According to OFR2, a (110) film of La₃CuO₆ (film thickness ~10 Å, plane indexed on the ordered lattice) has an electron affinity (EA) of 4.25 eV. At the DFT-PBEsol level, substitutional copper on the ruthenium site in RuNi₃Al₄ (space group Cmmm, orthorhombic) (site fraction 1/4) shows a DOS near EF (about ±0.4 eV) of 0.445 states/eV per atom. According to BEEF-vdW, PrAl₂Si₂ (101̄1) (space group P3̄m1, trigonal) (6.4 Å slab) has a work function of 3.86 eV. According to hybrid DFT (HSE06), a (110) film of MgNbCo₂ (ca. 9 Å thick, outermost cobalt exchanged for iridium) has a work function of 4.32 eV. At the DFT (r2SCAN) level, Mg₂AuAg (space group Fm3̄m, cubic) shows a calculated band gap of 0.00 eV. At the DFT-PBEsol level, CsKLaBiSe₄ (space group P2/m, monoclinic) shows an incompressibility of 35 GPa. According to DFT (r2SCAN), Ta6W (space group C2/m) has an a-axis lattice constant of 10.42 Å, a unit-cell parameter b of 3.267 Å, a c lattice constant of 7.382 Å, a calculated density of 16.95 g/cm³, a ⟨dNN⟩ of 2.801 Å and a lattice parameter β (conventional cell) of 98.20 °. According to hybrid DFT (HSE06), neutral antisite germanium on the silicon sublattice (next to 2 Ge, 4 Mo, 4 Ru and 4 Si) in Mo₂Ru₃Si₃Ge₂ (space group P2/m, monoclinic) (30 atoms per supercell) has a DOS near EF (about ±0.4 eV) of 0.474 states/eV per atom.